First-principles data

* In5AlP2As4 in No. 146: DFT-LDA E_f -0.25 eV per atom
* ordered AgBr0.5I0.5Cl in No. 1: r2SCAN+D3(BJ) E_f -0.49 eV per atom
* Ce3Ni2O6 in No. 139: DFT (PBEsol) E_f -2.61 eV per atom
* PtGe2 in Fm-3m: RPA@PBEsol (remark: doubtful: it includes the strain energy of another functional's geometry) E_f -0.26 eV per atom
* ordered Cd2PbS0.5Se2.5 in No. 156: rev-vdW-DF2 (remark: doubtful: it includes the strain energy of another functional's geometry) E_f -0.49 eV per atom
* SrMgCuGa in No. 160: DFT (PBEsol) E_f -0.19 eV per atom
* NbIr3Si4 in No. 146: optB88-vdW (remark: doubtful: it includes the strain energy of another functional's geometry) E_f -0.41 eV per atom
* sodium tellurite (Na2TeO3) in No. 150: MACE-MPA-0 (machine-learned potential) E_f -1.59 eV per atom [expt.: Na2TeO3 (P21/c): formation enthalpy -1003 kJ/mol]